F on O's site in amorphous Ga-Zn oxide (Ga:Zn = 1:2), at an O site originally bonded to Ga at 1.82 Å, Zn at 1.92 Å, Zn at 1.99 Å, Fermi level at the conduction band minimum, against ½F2 and ½O2; hybrid DFT (HSE06) (remark: a learned potential made the glass; not checked against measurements; one site in one model; includes a lasting rearrangement of the glass); formation energy in charge state -1 0.66 eV
pristine Cu(111), Cr atom (in C5CrO5; bonded to 5 C, and to 2 Cu of the surface) of reacted Cr(CO)6 (split into C5CrO5 (on Cu) and CO (on Cu)), coverage 1.14 × 10¹⁴ cm⁻²; PBEsol ΔSCF on r2SCAN+rVV10 geometries (remark: not checked against measurements; other products may be lower; less sure for a transition metal in a compound); ΔBE(Cr 2p3/2) vs. Cr bonded to 6 C in gas-phase Cr(CO)6, after adding the work function Φ of the adsorbate-free surface -2.46 eV
the (100) twin boundary in β-Ga2O3; hybrid DFT (HSE06) (remark: from thin grains and few k-points, so it can be tenths of an eV off); computed gap energy Eg 4.19 eV; highest occupied state energy referenced to the bulk valence-band maximum 0.01 eV; lowest unoccupied level relative to the bulk conduction band minimum 0.01 eV
Si(111), with one H on each top Si atom, after adsorbing 1.7 HCl per nm², reaction HCl(g) → HCl(surface, split or whole), 1.15 nm² cell; RPA@PBEsol//r2SCAN+rVV10 (remark: r2SCAN+rVV10 missed its lab check on metals; a rebuilt layer, which a real surface needn't reach); mean ΔE_rxn from zero up to this coverage -0.19 eV
N in place of one Al atom in the top plane of the Al-terminated NiAl(100) surface, N relaxes off the site; rev-vdW-DF2 (remark: this method missed its lab check on pure metals; the clean slab may be magnetic; metastable, as the impurity lies over 1 eV lower away from the site); substitutional impurity formation energy (μ_N set by gaseous NH3 minus 3/2 H2, μ_Al by bulk solid Al) 2.46 eV
gas-phase reaction GeH4 → GeH2 + H2; ωB97M-V//PBE0-D3(BJ) (remark: not checked against measurements); heat of reaction at 298 K (ΔH, negative if exothermic) 156.7 kJ mol⁻¹; reaction Gibbs free energy at 298 K and 1 bar 117 kJ mol⁻¹; reaction Gibbs free energy at 500 K and 1 bar 89 kJ mol⁻¹; reaction Gibbs free energy at 700 K and 1 bar 61 kJ mol⁻¹
Ge [Fd-3m], under a constant hydrostatic tension of 2 GPa, in tension along [111], other stresses relaxed, stress and strain counted from the hydrostatic state; DFT (r2SCAN); Cauchy stress at 15% tensile strain 12.2 GPa; Cauchy stress at 16% tensile strain 12.2 GPa; Cauchy stress at 17.5% tensile strain 12.2 GPa; Cauchy stress at 20% tensile strain 10.9 GPa
bulk solid phase of MgF2 [P42/mnm], etch reaction MgF2(s) + 2 CO(g) → MgF2(CO)2(g); HSE06-D3(BJ)//r2SCAN+rVV10 (remark: only r2SCAN+rVV10 has a lab check's verdict); energy of the overall reaction per atom removed 3.39 eV
methylated amorphous SiO2 (a model of SiOCH), with 2.8 Si-CH3 and 1.4 OH per nm², reaction [C5H9N2]* + RuO4 → [C5H9N2]O2RuO2* at a full inhibitor layer of 1,3-dimethylimidazol-2-ylidene (bound by IMe + H* → C5H9N2*; 0.7 per nm²), 1.45 nm² cell; r2SCAN+rVV10 (remark: an unconfirmed saddle; one patch of a glass that a learned potential made; the slab may have a lower form); shorter reacting C–O bond distance at the saddle point 1.98 angstrom; longer reacting C-O distance at the transition state 1.99 angstrom
AlH(CH3)2Cl* → AlH(CH3)2* + Cl* on Al/Ir-terminated IrAl(110); harmonic transition-state theory on rev-vdW-DF2 (remark: this method missed its lab check on barriers; a bond is so stretched that an adsorbate may be little more than its pieces); lg(k_fwd/s⁻¹) at 200 °C 9.5; lg(k_fwd/s⁻¹) at 300 °C 10.1; lg(k_fwd/s⁻¹) at 400 °C 10.6; lg(k_rev/s⁻¹) at 300 °C, site-normalised, unit coverages 10.0
gas-phase reaction cyclo[C(CH2CH3)CH2CH2CHCHCH] → cyclo[C(CH2CH3)CH2CHCHCHCH] + H; ωB97M(2)//PBE0-D3(BJ) (remark: not checked against measurements); ΔH_rxn at 298 K 317.3 kJ mol⁻¹
amorphous 1:3:6 indium-gallium-zinc oxide, O atom (of a hydroxyl; neighbours Ga at 1.85 Å (which has 5 O), Ga at 2.04 Å (5 O); H at 0.982 Å; 0.98 Å from the defect) at interstitial H (charge +1; as a hydroxyl; nearest metals Zn at 2.4 Å, Ga at 2.4 Å, Ga at 2.5 Å, Ga at 2.5 Å and Zn at 2.6 Å); HSE06 on r2SCAN geometries (remark: such values missed their lab check; a learned potential made the glass; includes a lasting rearrangement of the glass); NQCC C_Q for ¹⁷O 6.77 MHz; quadrupole asymmetry parameter η 0.58
ruthenium thermal ALD on the Ru(0001) surface by alternating Ru(DMBD)(CO)3 and HCHO pulses, doses: 10 Pa for 2 s then 100 Pa for 10 s, with 5 s purges, dmbd: 2,3-dimethylbutadiene; a mean-field microkinetic model on r2SCAN+rVV10//rev-vdW-DF2 (worse than guessing on published processes) (remark: this model missed its lab check; the model has no sink for the precursor's carbon, so any that stays limits growth; no growth of Ru, with solid C favoured; that may be false, as this functional puts deposition too far uphill); net growth per cycle (GPC) of Ru at 100 °C 0.00 atoms/nm²; net growth per cycle (GPC) of Ru at 200 °C 0.00 atoms/nm²; net growth per cycle (GPC) of Ru at 300 °C 0.10 atoms/nm²
wurtzite AlN [P63mc], O on N's site, charge +1, atom: Al with 3 N at 1.86 to 1.87 Å and 1 O at 1.95 Å, 2.0 Å from the defect; DFT (r2SCAN); ground-state Bader charge of Al 2.41 e; Al Bader charge variation ΔQ with respect to the perfect lattice 0.01 e
amorphous 2:2:1 indium-gallium-zinc oxide, Zn atom (bonded to 3 O at 1.90 to 2.00 Å), pristine structure from quench run 7; HSE06 on r2SCAN geometries (remark: such values missed their lab check; a learned potential made the glass); ⁶⁷Zn C_Q 39.9 MHz
a-HfO2 with a surface OH coverage of 6.7 per nm², reaction O-H* + Mo(C6H6)2 → O-Mo(C6H6)(C6H6·H)*, lateral cell area: 1.19 nm²; r2SCAN+rVV10 (remark: one patch of a glass that a learned potential made); newly formed H-C bond length in the product 1.10 angstrom; newly formed Mo-O bond length in the product 2.00 angstrom